Calculated properties

## β-gallium(III) oxide (C2/m), O interstitial, charge +1, spin 1/2, about C1 symmetry, nucleus: Ga with 4 O at 1.83 to 1.88 Å, 2.84 Å from the atom with the most spin
HSE06 results
remark: the isotropic part lacks core polarization
isotropic ⁶⁹Ga hyperfine coupling a: -7.04 MHz
axial ⁶⁹Ga hyperfine coupling b (A∥ = a + 2b): 0.28 MHz

## wurtzite GaN (P63mc), P on N's site next to interstitial H, charge 0, spin 1/2, about Cs symmetry, nucleus: Ga with 3 N at 1.93 Å and 1 P at 2.22 Å, 2.51 Å from the atom with the most spin, mean of 2 alike
DD-PBE0 on HSE06 geometries results
remark: this charge is never the stable one; the isotropic part lacks core polarization
isotropic ⁶⁹Ga hyperfine coupling a: 110 MHz
axial ⁶⁹Ga hyperfine coupling b (A∥ = a + 2b): 7.40 MHz

## zinc-blende GaAs (F-43m), vacancy of Ga next to interstitial H, charge -1, spin 1/2, about Cs symmetry, nucleus: Ga with 4 As at 2.43 to 2.47 Å, 2.43 Å from the atom with the most spin, mean of 2 alike
HSE06 results
remark: probably depends on the cell's size; the isotropic part lacks core polarization
isotropic ⁶⁹Ga hyperfine coupling a: -37.0 MHz
axial ⁶⁹Ga hyperfine coupling b (A∥ = a + 2b): 1.59 MHz

## InGaZnO4 (IGZO) (P2/m), Ga vacancy, Ga and Zn ordered in rows, charge 0, spin 1/2, about C1 symmetry, nucleus: Ga with 4 O at 1.78 to 1.89 Å, 4.01 Å from the atom with the most spin
HSE06 results
remark: the state is in doubt; the isotropic part lacks core polarization
isotropic ⁶⁹Ga hyperfine coupling a: -5.24 MHz
axial ⁶⁹Ga hyperfine coupling b (A∥ = a + 2b): 0.45 MHz

## zinc-blende GaP (F-43m), vacancy of Ga, charge -1, spin 1, about C3v symmetry, nucleus: Ga with 4 P at 2.36 to 2.39 Å, 2.36 Å from the atom with the most spin, mean of 6 alike
r²SCAN on HSE06 geometries results
remark: the isotropic part lacks core polarization; in a test radical the isotropic part was over 25% off the all-electron value
isotropic ⁶⁹Ga hyperfine coupling a: -9.58 MHz
axial ⁶⁹Ga hyperfine coupling b (A∥ = a + 2b): 2.63 MHz